r²SCAN+rVV10 predicts that WIr (space group P4/mmm) has a formation energy of -0.29 eV/atom.